First-principles data

r2SCAN gives V3Re4Si [Pmmm] a V/N of 13.6 Å³/atom.
PET-OMat-S+D3(BJ) (machine-learned potential) gives SiH3Cl [Cmc21] a V/N of 15.8 Å³/atom.